DFT results

NaPbF3 (space group No. 62)
functional: HSE06
theoretical energy band gap: 5.80 eV

CsCuO2 (space group No. 63)
functional: evGW0
theoretical energy band gap: 3.84 eV

Cu2Ga2TeS3 (space group C2)
functional: HSE06
theoretical energy band gap: 1.81 eV

LaZnPO (space group No. 129)
functional: DD-r²SCANH with spin-orbit coupling
theoretical energy band gap: 1.52 eV
experiment: band gap = 1.5 eV (approximate)

NaBC4N4 (space group No. 227)
functional: r²SCAN
theoretical energy band gap: 7.06 eV

Sc4SnN3 (space group No. 194)
functional: r²SCAN
theoretical energy band gap: 0.00 eV

DyAlO3 perovskite
functional: PBE0
remark: 4f levels left out
theoretical energy band gap: 8.26 eV

sulvanite Cu3NbTe4
functional: HSE06
theoretical energy band gap: 1.57 eV

HgGaSbTe (space group No. 160)
functional: HSE06
remark: without spin-orbit coupling
theoretical energy band gap: 0.14 eV

BaZn2O3 (space group Cmc21)
functional: HSE06
theoretical energy band gap: 3.53 eV

Mg2HgZn2Se5 (space group No. 5)
functional: HSE06
theoretical energy band gap: 2.29 eV

Ag2HgGeS4 (space group No. 7)
functional: HSE06
theoretical energy band gap: 1.53 eV

GaAl3As4 (space group No. 215)
functional: HSEsol
theoretical energy band gap: 1.89 eV
experiment: Ga0.25Al0.75As (alloy, F-43m): band gap = 2.0 eV (300 K, indirect, Schottky barrier photoresponse)

Zr5Sn3Si (space group P63/mcm)
functional: r²SCAN+rVV10
theoretical energy band gap: 0.00 eV

GdTaO4 (space group No. 13)
functional: HSE06
theoretical energy band gap: 5.66 eV

PtSeO4 (space group No. 84)
functional: HSE06
theoretical energy band gap: 3.61 eV